DFT results

formula, space group, case, functional, remark, result
Pt2Se3, R-3m, -, r²SCAN+rVV10, -, atomic volume 20 Å^3/atom
CrFe5Tl2, I4/mmm, -, PET-OMat-S (machine-learned potential), without LO-TO splitting, highest optical phonon frequency at Γ 260 cm^-1
Al₃B₂GaN₆, "P3m1, #156", at 10 GPa, GLLB-SC, -, average electron effective mass 0.43 mₑ
AsB₄NP₂, "Pm, #6", -, PBEsol, -, bulk modulus 184 GPa
Fe₄Hf₃Zr, "I4/mmm, #139", ordered I4/mmm structure with 50% unlike-atom pairs, PBEsol, -, theoretical E_gap 0.0 eV
AuPd, "R3̄m, #166", -1.5% isotropic strain within the (112̄0) plane, r2SCAN, -, lattice parameter a 2.837 Å; unit-cell parameter c 13.60 Å; density ρ 15.68 g/cm^3; mean NN distance 2.788 Å; shortest Au–neighbor distance in the first coordination shell 2.788 Å; maximum first-shell bond length around gold 2.911 Å
NbMoCu2Al4, C2, -, LDA, -, DOS near EF (about ±0.4 eV) 0.620 states/eV per atom
PbCd2SeTe2, P3m1, -, SevenNet-0 (machine-learned potential), -, c44 4.77 GPa; Voigt-Reuss-Hill Poisson ratio ν_VRH 0.393; longitudinal sound velocity vl (polycrystalline) 2.692 km/s; shear sound speed (polycrystalline) 1.129 km/s; θD from the mean sound velocity 114.0 K
BiO₆PtTl, "P312, #149", +1.6% isotropic strain within the (101̄0) plane, SOGGA, -, DOS near EF (about ±0.2 eV) 0.200 states/eV per atom; ΔE vs. the undeformed cell 3.295 meV/atom; average in-plane stress (tensile positive) 2.717 GPa
SiF₄ (tetrafluorosilane), "C2/c, #15", -1% isotropic strain within the (001) plane, HSE06+BSE, -, lowest direct exciton binding energy 3.268 eV; photon energy of the first optically allowed exciton resonance 8.120 eV; BSE refractive index at 589 nm 1.362
PtPu, "R3̄m, #166", -, MACE-MPA-0 (machine-learned potential), not the ground state, lowest optical phonon frequency at Γ (imaginary shown as negative) 48.65 cm^-1
GeSeSnTe, "Pm, #6", +3% isotropic strain within the (001) plane, r²SCAN+rVV10, -, maximum first-shell bond length around germanium 2.790 Å; out-of-plane strain normal to (001) -1.451 %